Simulation summary

PBEsol run on Ni3Sn (space group Fm-3m) finished: density of states within about 0.2 eV of the Fermi level = 0.681 states/eV per atom, mean Fermi velocity = 4.797 10⁵ m/s
r²SCAN+D3(BJ) run on fcc Al finished: calculated band gap = 0.0 eV [measured: band gap = 0 eV (a metal, no gap)]
PBE run on MgScSe2I (space group P2/m) finished: formation energy = -1.1 eV per atom
HSE06 run on ScAlO₃ (space group No. 148), P = 4.5 GPa finished: calculated band gap = 6.5 eV
PBEsol run on PdPtNi6 (space group Pmm2), no spin finished: lattice constant a = 4.167 Å, lattice constant b = 5.054 Å, lattice constant c = 4.379 Å, density = 11.77 g/cm³, mean distance to the nearest neighbour = 2.483 Å
PBE run on Si₂CGe (space group No. 156), (0001) plane strained biaxially by +3% finished: volume = 16 Å³ per atom
PBE run on Li₂PbTeO₆ (space group No. 146) finished: formation energy = -1.3 eV per atom
PET-OMat-S (machine-learned potential) run on TiV₂WN₄ (space group No. 25) (remark: without LO-TO splitting) finished: highest zone-center phonon frequency = 700 cm⁻¹
optB86b-vdW run on La7Co3 (space group P63mc), on the lattice of La7Pd3 finished: density of states within about 0.4 eV of the Fermi level = 1.291 states/eV per atom
r2SCAN run on Hf2ZrTiO8 (space group Pmm2), at 4.5 GPa (remark: doubtful) finished: mean electron effective mass = 2.95 electron masses
LDA run on cubic perovskite CsCdF3 (space group Pm-3m), +3% biaxial strain in the (111) plane finished: energy relative to the unstrained cell = 9.172 meV/atom, mean in-plane stress, positive in tension = 2.853 GPa
HSE06@PBE run on CaSnO₂ (space group No. 99) finished: calculated band gap = 2.3 eV
SevenNet-0 (machine-learned potential) run on CsRbZrCl6 (space group F-43m) finished: formation energy = -2.1 eV per atom
EAM (force field) run on Pt₂Al₃ (space group No. 164), P = 4 GPa finished: volume = 16 Å³ per atom
PBE run on Hg₄SSeTe₂ (space group No. 156) finished: elastic constant C44 = 10.91 GPa, Poisson's ratio (Hill average) = 0.355, longitudinal speed of sound in a polycrystal = 2.715 km/s, transverse speed of sound in a polycrystal = 1.287 km/s, elastic Debye temperature = 134.6 K
HSE06@PBE run on HfZr3S8 (space group Amm2) finished: calculated band gap = 1.9 eV
PET-MAD-S 1.6 (machine-learned potential) run on AsSbSTe₂, two-dimensional (2D) nanosheet finished: formation energy = -0.1 eV per atom
LAK run on InGaSe₂, two-dimensional (2D) nanosheet, biaxial strain ε∥ = +1.5% finished: energy relative to the unstrained cell = 3.533 meV/atom, mean in-plane stress, positive in tension = 1.132 N/m
PBE+U run on Co4InGaO7 (space group P63/mmc) finished: formation energy = -1.6 eV per atom
r2SCAN run on YAlGa₂N₄ (space group No. 82), -1.6% axial strain in the [001] direction finished: calculated smallest direct gap = 2.953 eV
PBEsol run on Cs2SnF6 (space group Fm-3m), at 5 GPa finished: static dielectric constant = 5
optB88-vdW run on TiWS₃Se (space group No. 156) finished: volume = 20 Å³ per atom
HSE06@PBE run on InAlPAs (space group Pm), -1.5% uniaxial strain along [010] finished: calculated band gap = 1.6 eV
PBE run on GeSiO₄ (space group No. 82) finished: volume = 16 Å³ per atom
PBEsol run on Heusler ZnCo₂Ge (remark: doubtful) finished: volume = 11 Å³ per atom
PBEsol+D3 run on chalcopyrite LiGaTe2 (space group I-42d) finished: volume = 29 Å³ per atom
MACE-MPA-0 (machine-learned potential) run on MoFePt2 (space group Pmmm) finished: bulk modulus = 253 GPa
AM05 run on CsLiSO₄ (space group No. 173) finished: calculated smallest direct gap = 5.506 eV
LDA run on B1 CdTe, ε_biax = +1% in the (001) plane, all other strains zero finished: mean Fermi velocity = 5.512 10⁵ m/s
LDA run on NaTlO (space group P63mc), +1% biaxial strain in the (0001) plane, other dimensions held finished: hole mass (harmonic mean over directions) = 1.595 m_e
r2SCAN run on SrCu2As2 (space group I4/mmm) finished: density of states within about 0.2 eV of the Fermi level = 0.344 states/eV per atom
MACE-MPA-0 (machine-learned potential) run on AgCu3Co2Sn2 (space group Amm2) (remark: without LO-TO splitting) finished: highest zone-center phonon frequency = 204 cm⁻¹